compound	space group	theory	result
wurtzite MgS	P63mc	r2SCAN+rVV10, for one domain at 0 K	absolute value of the piezoelectric charge constant d33 along the c axis 13.7 pC/N
KIn(OH)4	C2	r2SCAN, for one domain at 0 K	absolute value of the piezoelectric charge constant d33 along the c axis 0.0 pC/N
Li3BiBrCl5	P1	PBEsol, for one domain at 0 K	absolute value of the piezoelectric charge constant d33 along the c axis 0.5 pC/N
Li2ZnCl4	I-42m	r2SCAN+rVV10, for one domain at 0 K	absolute value of the piezoelectric charge constant d33 along the c axis 0.0 pC/N
CaTiO3	R3c	r2SCAN, for one domain at 0 K	absolute value of the piezoelectric charge constant d33 along the c axis 30.5 pC/N
BaHSeI	P6_3mc	r2SCAN+rVV10, for one domain at 0 K	absolute value of the piezoelectric charge constant d33 along the c axis 6.4 pC/N
BiInMoO6	Pca2_1	r2SCAN, for one domain at 0 K	absolute value of the piezoelectric charge constant d33 along the c axis 9.3 pC/N
Na3VO4	Pmn2_1	r2SCAN, for one domain at 0 K	absolute value of the piezoelectric charge constant d33 along the c axis 22.0 pC/N
NaSnBr3	P63	r2SCAN+rVV10, for one domain at 0 K	absolute value of the piezoelectric charge constant d33 along the c axis 79.2 pC/N
NaTaO3	R3c	r2SCAN, for one domain at 0 K	absolute value of the piezoelectric charge constant d33 along the c axis 25.1 pC/N
anatase-type TaON	-	r2SCAN, for one domain at 0 K	absolute value of the piezoelectric charge constant d33 along the c axis 2.1 pC/N
Li2MgI4	I-42m	r2SCAN+rVV10, for one domain at 0 K	absolute value of the piezoelectric charge constant d33 along the c axis 0.0 pC/N
rhombohedral CsGeCl3	R3m	PBEsol, for one domain at 0 K	absolute value of the piezoelectric charge constant d33 along the c axis 29.4 pC/N
NaSnCl3	Pna2_1	r2SCAN+rVV10, for one domain at 0 K	absolute value of the piezoelectric charge constant d33 along the c axis 44.1 pC/N
Ba2CaI3Br3	P-62m	r2SCAN+rVV10, for one domain at 0 K	absolute value of the piezoelectric charge constant d33 along the c axis 0.0 pC/N
NaSr2IO6	R-3	a symmetry test for piezoelectricity	absolute value of the piezoelectric charge constant d33 along the c axis 0.0 pC/N; max. k_t² 0.0 %; highest longitudinal piezoelectric charge constant 0.0 pC/N; e33,max 0.00 C/m2; maximum effective transverse piezoelectric coefficient e31,f 0.00 C/m2; g33,max 0 mV m/N
NaZnP	P213	r2SCAN+rVV10, for one domain at 0 K	absolute value of the piezoelectric charge constant d33 along the c axis 0.0 pC/N
LiNbO3-type ZnTiO3	-	r2SCAN, for one domain at 0 K	absolute value of the piezoelectric charge constant d33 along the c axis 10.9 pC/N
KGeI3	Pnma	a symmetry test for piezoelectricity	absolute value of the piezoelectric charge constant d33 along the c axis 0.0 pC/N; max. k_t² 0.0 %; highest longitudinal piezoelectric charge constant 0.0 pC/N; e33,max 0.00 C/m2; maximum effective transverse piezoelectric coefficient e31,f 0.00 C/m2; g33,max 0 mV m/N
KBH4	F-43m	r2SCAN, for one domain at 0 K	absolute value of the piezoelectric charge constant d33 along the c axis 0.0 pC/N
KH2F3	Immm	a symmetry test for piezoelectricity	absolute value of the piezoelectric charge constant d33 along the c axis 0.0 pC/N; max. k_t² 0.0 %; highest longitudinal piezoelectric charge constant 0.0 pC/N; e33,max 0.00 C/m2; maximum effective transverse piezoelectric coefficient e31,f 0.00 C/m2; g33,max 0 mV m/N
SrCaIBr3	P2_1/c	a symmetry test for piezoelectricity	absolute value of the piezoelectric charge constant d33 along the c axis 0.0 pC/N; max. k_t² 0.0 %; highest longitudinal piezoelectric charge constant 0.0 pC/N; e33,max 0.00 C/m2; maximum effective transverse piezoelectric coefficient e31,f 0.00 C/m2; g33,max 0 mV m/N
Sr2AlHO3	I4mm	r2SCAN, for one domain at 0 K	absolute value of the piezoelectric charge constant d33 along the c axis 13.4 pC/N
BaCoIO6	P312	r2SCAN, for one domain at 0 K	absolute value of the piezoelectric charge constant d33 along the c axis 0.0 pC/N
CaAl2S4	I-4	PBEsol, for one domain at 0 K	absolute value of the piezoelectric charge constant d33 along the c axis 0.0 pC/N
Li2MgCl4	Pc	r2SCAN, for one domain at 0 K	absolute value of the piezoelectric charge constant d33 along the c axis 20.2 pC/N
CaMgOsH6	F-43m	r2SCAN, for one domain at 0 K	absolute value of the piezoelectric charge constant d33 along the c axis 0.0 pC/N
CuScTe2	P3m1	r2SCAN, for one domain at 0 K	absolute value of the piezoelectric charge constant d33 along the c axis 2.0 pC/N
Na6CdTe4	P-42m	r2SCAN+rVV10, for one domain at 0 K	absolute value of the piezoelectric charge constant d33 along the c axis 0.0 pC/N
CsLi3Cl4	I-4m2	r2SCAN, for one domain at 0 K	absolute value of the piezoelectric charge constant d33 along the c axis 0.0 pC/N
Na2BiCuBr6	R3	r2SCAN+rVV10, for one domain at 0 K	absolute value of the piezoelectric charge constant d33 along the c axis 15.6 pC/N
Ba2CdCl6	P-62m	r2SCAN+rVV10, for one domain at 0 K	absolute value of the piezoelectric charge constant d33 along the c axis 0.0 pC/N